As-substituted tetragonal MoSi2(110) (one Mo site, 0.1 Å below the Mo/Si-terminated surface), As moves off-site on relaxation | BEEF-vdW on rescaled rev-vdW-DF2 geometries (remark: the same calculation in rev-vdW-DF2 missed its lab check on pure metals; metastable, as the impurity lies lower away from the site) | formation energy of substitutional As at the Mo site relative to AsH3(g) − 3/2 H2(g) and Mo(s): 0.43 eV | energy of the impurity at this site relative to the same kind of site 4.6 Å deep (negative means more stable here): -4.10 eV
Pca2_1 ZrO2 (001) slab in vacuum (6 cation layers), [001] polar axis, 1×2 in-plane cell, 3 OH⁻ per 53 Å² cell bound to the positive side, each balanced by one H⁺ bound to the negative side | r2SCAN on r2SCAN+rVV10 geometries (remark: not checked against measurements; sensitive to the arrangement of H) | E_vac at the face with positive polarisation charge referenced to E_vac at the face with negative polarisation charge: 0.51 eV
tetragonal CuAl2 (#140), one I atom captured by the Cu monovacancy | DFT-r2SCAN (remark: not checked against measurements; the small cell strains the interstitial, raising its energy) | base-10 logarithm of the number of vacancies per host atom needed to bind half of the iodine atoms at 100 °C: -30.1 | base-10 logarithm of the number of vacancies per host atom needed to bind half of the iodine atoms at 400 °C: -17.0 | base-10 logarithm of the number of vacancies per host atom needed to bind half of the iodine atoms at 800 °C: -10.9
InGaZnO4 (P2/m), interstitial N, Ga and Zn ordered in rows, charge +1, spin 1, about Cs symmetry, nucleus: Ga with 5 O at 1.87 to 2.11 Å, 2.59 Å from the atom with the most spin | r2SCAN on HSE06 geometries (remark: this charge is never the stable one; the isotropic part lacks core polarization; in a test radical the isotropic part was over 25% off the all-electron value) | Fermi contact term for ⁶⁹Ga: 22.4 MHz | anisotropic part (A∥ − a_iso)/2 of the ⁶⁹Ga hyperfine interaction: 2.28 MHz